Computed values

transition-state theory on HSE06-D3(BJ)//r²SCAN+rVV10 gives bis(2,4-dimethylpentadienyl)ruthenium adsorbed on amorphous Ta2O5 with 4.7 OH per nm² (1.27 nm² cell, gas at 10 Pa) (remark: not checked against measurements; one patch of a glass that a learned potential made; the slab has a lower form) a log10 θ_mol,eq (fractional, non-reactive) at 250 °C of -0.4.
r²SCAN+rVV10 predicts that the reaction SiMe2(tBu)(NMe2) → C8H20NSi* + H* (by C-H scission, with the H going to the surface's N; SiMe2(tBu)(NMe2) = (tert-butyl)(dimethylamino)dimethylsilane) on clean (100)-oriented TiN surface (1.16 nm² surface unit cell) has a Bader atomic charge of the Ti atom taking part in the reaction, at the transition state of 1.87 e, a Bader atomic charge of the N atom taking part in the reaction, at the transition state of -1.73 e, a Bader atomic charge of the C atom taking part in the reaction, at the transition state of -1.19 e and a Bader atomic charge of the H atom taking part in the reaction, at the transition state of 0.34 e.